Calculated properties

According to GFN1-xTB (tight binding), Si₄Ge₃C [P3m1] has a density of states N(E) averaged over approximately E_F ± 0.4 eV of 0.085 states/eV per atom.

According to PBE+D3(BJ), a neutral vacancy on the calcium sublattice in MgCu2-type CaAl₂ (periodic cell with 24 atoms) has a density of states N(E) averaged over approximately E_F ± 0.4 eV of 0.537 states/eV per atom.

At the RPBE level, a neutral vacancy on the barium sublattice in Ba-Mg compound Ba₂Mg [I4/mcm] (periodic cell with 24 atoms) shows a density of states N(E) averaged over approximately E_F ± 0.4 eV of 1.209 states/eV per atom.

According to RPBE, Ag substituting for Au (next to 4 Au and 8 Pt) in Pt5Au3 [I4/mmm] (1 in 12) has a density of states N(E) averaged over approximately E_F ± 0.4 eV of 0.898 states/eV per atom.

According to GGA-PBEsol, the Ta-Nb-W compound Ta₃Nb₄W [Pmmm] has a density of states N(E) averaged over approximately E_F ± 0.4 eV of 1.232 states/eV per atom and a mixing energy relative to Ta₃W₅ and Ta₃Nb₅ in the Pmmm structure of 11.62 meV/atom.

According to GGA-PBEsol, a mercury atom occupying an aluminum lattice site in GaAlNAs [R3m] (sublattice concentration 1/7) has a density of states N(E) averaged over approximately E_F ± 0.4 eV of 0.142 states/eV per atom.

At the GGA-PBE level, a neutral vacancy on the hafnium sublattice in ordered Hf₀.₅Zr₀.₅C [R3̄m] (periodic cell with 28 atoms) shows a density of states N(E) averaged over approximately E_F ± 0.4 eV of 0.301 states/eV per atom.

At the WC level, LaAgPbSb [P4/nmm] shows a density of states N(E) averaged over approximately E_F ± 0.4 eV of 0.564 states/eV per atom.

According to PBE+D3(BJ), neutral interstitial tantalum in WTaS₃Se [P3m1] (periodic cell with 24 atoms) has a density of states N(E) averaged over approximately E_F ± 0.4 eV of 0.315 states/eV per atom.

According to DFT-LDA, Sr₂TiNbO₆ (strontium titanium niobium oxide) [P4/mmm] has a density of states N(E) averaged over approximately E_F ± 0.4 eV of 0.211 states/eV per atom.

According to GGA-PBE, a neutral Na-on-Ge antisite in Na2Al2SiGe [P4mm] (24-atom cell) has a density of states N(E) averaged over approximately E_F ± 0.4 eV of 0.245 states/eV per atom.

At the GGA-PBEsol level, Cd substituting for Li (3-fold site) in LiCaSn [P-6m2] (1 in 12) (remark: doubtful) shows a density of states N(E) averaged over approximately E_F ± 0.4 eV of 0.344 states/eV per atom.